First-principles data

1. rubidium copper molybdenum sulfide (RbCuMoS$_4$) [I$\bar{4}$, no. 82]: r2SCAN crystal density 3.43 g/cm^3, energy of cohesion 4.02 eV per atom
2. manganese(II) orthovanadate [R$\bar{3}$m, no. 166]: r2SCAN+U crystal density 4.25 g/cm^3, decomposition energy ΔE$_d$ (compound minus competing phases) 22 meV atom⁻¹
3. iron molybdenum oxide (FeMo$_2$O$_4$) [C2/m, no. 12]: r2SCAN+U crystal density 5.99 g/cm^3, decomposition energy ΔE$_d$ (compound minus competing phases) 83 meV atom⁻¹
4. Hg3Te2I2 [C2]: rev-vdW-DF2 crystal density 7.16 g/cm^3, decomposition energy ΔE$_d$ (compound minus competing phases) 18 meV atom⁻¹; vs measured: Hg3Te2I2 (phase not stated): density 7.08 g/cm³ (powder)
5. GeC3F [P-3m1]: r2SCAN+rVV10 crystal density 2.81 g/cm^3, decomposition energy ΔE$_d$ (compound minus competing phases) 113 meV atom⁻¹, energy of cohesion 6.17 eV per atom, DOS at the Fermi level 0.06 per eV per atom
6. Lu-Mn-Co compound LuMnCo$_4$ [F$\bar{4}$3m, no. 216]: r2SCAN crystal density 9.53 g/cm^3, decomposition energy ΔE$_d$ (compound minus competing phases) -28 meV atom⁻¹, energy of cohesion 4.60 eV per atom, DOS at the Fermi level 1.07 per eV per atom
7. ordered Cs$_{0.5}$Li$_{0.5}$GaBr$_3$ [R3, no. 146]: r2SCAN+rVV10 crystal density 3.63 g/cm^3, decomposition energy ΔE$_d$ (compound minus competing phases) 75 meV atom⁻¹, energy of cohesion 2.99 eV per atom
8. Fe4Ta2O9 [C2]: r2SCAN+U crystal density 7.14 g/cm^3, decomposition energy ΔE$_d$ (compound minus competing phases) 4 meV atom⁻¹